m-hafnium(IV) oxide, In–Nb defect pair (In_Hf–Nb_Hf), charge 0, atom: Nb with 7 O at 1.88 to 2.27 Å, part of the defect
functional: r²SCAN ΔSCF
remark: such values missed their lab check, which had only other elements
Nb 3d XPS chemical shift vs. Nb on the Hf site (q = +1): -0.32 eV
initial-state component of the Nb 3d XPS chemical shift, referenced to niobium substituting for hafnium in the +1 charge state: -0.33 eV
final-state contribution to the Nb 3d core-level shift relative to Nb on the Hf site in charge state +1: 0.01 eV